DFT results

tetragonal arsenic pentoxide, mobile electrons by HSE06+SOC -> Seebeck coefficient at 300 K (doping 1e+18 per cm³) -371 μV/K, Seebeck coefficient at 300 K (doping 1e+19 per cm³) -184 μV/K, Seebeck coefficient at 300 K (doping 1e+20 per cm³) -54 μV/K
Ce2N2Se (space group P-3m1), at 300 K by r²SCAN -> frequency below which heat is carried (50%) 77 cm-1, frequency below which heat is carried (90%) 125 cm-1
tetragonal PbVO<sub>3</sub> by r²SCAN+U and HSE06 -> static permittivity 15.7
Na<sub>2</sub>ZnGeO<sub>4</sub> (space group Pc), mobile electrons by HSE06+SOC -> Seebeck coefficient at 600 K (doping 1e+18 per cm³) -462 μV/K, Seebeck coefficient at 600 K (doping 1e+19 per cm³) -268 μV/K, Seebeck coefficient at 600 K (doping 1e+20 per cm³) -102 μV/K